Simulation summary

hydrogenated amorphous silicon carbonitride (SiCN:H) with 21% H (modelled as Si46N32C26H28), reaction Si-H + HBr → Si-Br + H2 of one molecule with one Si-H bond, at one 1.5 Å bond picked as typical, with the attacked Si bonded to H at 1.50, C at 1.78, C at 1.82 and C at 1.97 Å, and the leaving H to 1 Si / r2SCAN on r2SCAN+rVV10 geometries (remark: not checked against measurements; the glass is a bond-switching model; this glass's gap and easiest reactions may be those of defects) / energy of the pre-reaction complex relative to the gas-phase molecule and the bare glass -0.16 eV
amorphous SiOₓ with x = 1.75 (modelled as Si40O70), reaction Si-Si + HCl → Si-Cl + H-Si of one molecule with one Si-Si bond, at one 2.35 Å bond picked for a low transition state, with the attacked Si bonded to 3 O and 1 Si, and the leaving Si to 3 O and 1 Si at angles of 102°, 103° and 132° to the bond / r2SCAN+rVV10 (remark: not checked against measurements; the glass is a bond-switching model) / energy of the pre-reaction complex relative to the gas-phase molecule and the bare glass -0.38 eV
Si27C18O45H54 model of porous organosilicate glass (SiCOH) with two methyls for every three silicon atoms, reaction Si-CH3 + CH3OH → Si-OCH3 + CH4 of one molecule with one Si-CH3 bond, a single 1.84 Å bond, picked for its low TS energy, between the attacked Si (bound to 3 O, 1 C) and the leaving C (bound to 3 H, 1 Si, angles to the bond 111°, 111°, 112°) / r2SCAN+rVV10 (remark: not checked against measurements; the glass is a bond-switching model) / energy of the pre-reaction complex relative to the gas-phase molecule and the bare glass -0.57 eV
Y2Si2O7 (amorphous), reaction Si-O + NH3 → Si-NH2 + H-O of one molecule with one Si-O bond, for a representative 1.64 Å bond between the Si under attack (bound to 4 O) and the leaving-group O (bound to 1 Si and 2 Y, at 121° and 128° to the bond) / r2SCAN+rVV10 (remark: not checked against measurements; a learned potential made the glass; other bonds change too; the search is unsure in glasses with a metal) / energy of the pre-reaction complex relative to the gas-phase molecule and the bare glass 0.05 eV